DFT results

| crystal | space group | system | theory | ionization energy [eV] |
|---|---|---|---|---|
| Cs2NaTiF6 | Fm-3m | (110) surface, 6.2 Å film | DFT (r2SCAN) | 2.54 |
| Ca2ZrSnS6 | P21/c | (010) surface, 10.5 Å film | DFT (r2SCAN) | 6.31 |
| InGa3N2As2 | Cm | (010) surface, 3.6 Å film | DFT (r2SCAN) | 5.46 |
| HfPt2S6 | R-3 | sheet, 1 layer | r²SCAN+D3(BJ)-ATM | 6.48 |